crystal  symmetry  method  result
Ba2NbO3N  Immm, No. 71  r2SCAN shifted to the HSE06 gap  refractive index at 589 nm (along a) 2.19; refractive index at 589 nm (along b) 3.34; refractive index at 589 nm (along c) 2.34
URu4B4  I41/acd, No. 142  r²SCAN  field gradient Vzz (Ru) -4.46 ×10²¹ V/m²; field gradient's asymmetry (Ru) 0.89; quadrupole coupling size (Ru) 49.6 MHz; highest NQR line (Ru) 13.4 MHz; field gradient Vzz (B) 0.45 ×10²¹ V/m²; field gradient's asymmetry (B) 0.78
Ag6ZnGa2  C2/m, No. 12  r²SCAN  colour CIELAB (L*) 89; colour CIELAB (a*) 1; colour CIELAB (b*) 5; colour CIELAB (C*) 5
CaCoGe3  I4mm  r²SCAN  volume 17.8 Å³ per atom
Mg2IrCu3  R-3m  r²SCAN  electrons per atom (filled shells, Ir 5d) 8.6; band centre from the Fermi level (filled shells, Ir 5d) -2.34 eV; electrons per atom (filled shells, Cu 3d) 9.8; band centre from the Fermi level (filled shells, Cu 3d) -2.96 eV
Ba2Ni9B6  R-3c, No. 167  r²SCAN  states at the Fermi level 0.37 per eV per atom
BaPdGa4  Pmma  r²SCAN  field gradient Vzz (Ba) -5.56 ×10²¹ V/m²; field gradient's asymmetry (Ba) 0.47; quadrupole coupling size (Ba) 31.7 MHz; highest NQR line (Ba) 16.4 MHz; field gradient Vzz (Pd) 1.94 ×10²¹ V/m²; field gradient's asymmetry (Pd) 0.25
Tb6NiBr10  P-1  r2SCAN+rVV10 shifted to the HSE06 gap  refractive index at 589 nm (at 46° from c) 1.61; refractive index at 589 nm (at 39° from a) 1.86; refractive index at 589 nm (at 30° from b) 1.80
ZnThN2  R-3m  r²SCAN  nearest neighbours (Zn–N) 1.81 Å; nearest neighbours (Th–N) 2.46 Å
CeIrSn  P-62m, No. 189  r²SCAN  states at Fermi level with spin-orbit coupling 0.80 per eV per atom
HfMnRh4Zn2  P4/mmm, No. 123  r2SCAN with spin–orbit coupling  magnetic anisotropy constant 0.80 MJ/m³; magnetic anisotropy energy 0.57 meV per magnetic atom
La3Co2  R-3c, No. 167  r²SCAN  field gradient Vzz (La) -7.49 ×10²¹ V/m²; field gradient's asymmetry (La) 0.44; quadrupole coupling size (La) 37.3 MHz; highest NQR line (La) 7.84 MHz; field gradient Vzz (Co) -3.80 ×10²¹ V/m²; field gradient's asymmetry (Co) 0.00